Computed values

Crystal, Space group, System, Functional, Calculated band gap [eV]
Al₂BAs₃, "Imm2, orthorhombic", "(010) face, 5.7 Å thick layer", HSE12, 0.9